Computed values

DFT-PBEsol run on keatite (SiO₂), substitutional Zn impurity at the Si site (site 1 of 2), 1 out of 12 finished: net spin magnetic moment per cell = 2 μB, largest single-site spin moment (m_max) = 0.319 μB
PBEsol+U run on Sr2ScO3Cl (space group P4/nmm), neutral Cl vacancy, 28-atom cell (remark: doubtful) finished: net spin magnetic moment per cell = 0.375 μB, largest single-site spin moment (m_max) = 0.087 μB
r²SCAN+rVV10 run on CuSiO₃ (space group Pmma, No. 51), substitutional Ti impurity at the Cu site, 1 out of 6 (remark: not the ground state; doubtful: the moment doesn't fit the electron count, so bands are partly filled on this k-mesh) finished: net spin magnetic moment per cell = 4.856 μB, largest single-site spin moment (m_max) = 0.692 μB
MS2 run on Te₄O₉ (space group R3̄, No. 148), substitutional Cu impurity at the Te site (6-fold site), 1 out of 8 (remark: doubtful: the moment doesn't fit the electron count, so bands are partly filled on this k-mesh) finished: net spin magnetic moment per cell = 0.555 μB, largest single-site spin moment (m_max) = 0.076 μB
DFT-PBEsol run on CaGa₄O₇ (space group C2/c, No. 15), substitutional C impurity at the Ga site (site 2 of 2), 1 out of 8 finished: net spin magnetic moment per cell = 0.948 μB, largest single-site spin moment (m_max) = 0.130 μB
DFT-r2SCAN run on In4GaAl3P8 (space group Pm), Ge substituting for Al (site 3 of 3), 1 in 6 (remark: doubtful: the moment doesn't fit the electron count, so bands are partly filled on this k-mesh) finished: net spin magnetic moment per cell = 0.556 μB, largest single-site spin moment (m_max) = 0.098 μB
DFT-PBEsol run on Rb₂K₂HgP₂ (space group R3̄m, No. 166), substitutional Al impurity at the Hg site, 1 out of 4 (remark: doubtful: the moment doesn't fit the electron count, so bands are partly filled on this k-mesh) finished: net spin magnetic moment per cell = 0.750 μB, largest single-site spin moment (m_max) = 0.027 μB
r²SCAN+D3(BJ)-ATM run on ScZrRuIn (space group P4mm, No. 99), substitutional Hf impurity at the Sc site, 1 out of 8 (remark: doubtful) finished: net spin magnetic moment per cell = 0.247 μB, largest single-site spin moment (m_max) = 0.016 μB
r²SCAN+rVV10 run on CoCuF6 (space group R-3), Fe substituting for Co, 1 in 4 (remark: doubtful) finished: net spin magnetic moment per cell = 9 μB, largest single-site spin moment (m_max) = 3.957 μB
DFT-r2SCAN run on RbLiSnF6 (space group P312), neutral H interstitial, 27-atom cell finished: net spin magnetic moment per cell = 1 μB
DFT-r2SCAN run on wurtzite ZnS, substitutional Cr impurity at the Zn site, Cr doping level: 25% finished: net spin magnetic moment per cell = 4 μB, largest single-site spin moment (m_max) = 3.521 μB
AM05 run on ScBiS3 (space group P21/m), P substituting for S (next to 3 Bi), 1 in 24 finished: net spin magnetic moment per cell = 1.001 μB, largest single-site spin moment (m_max) = 0.285 μB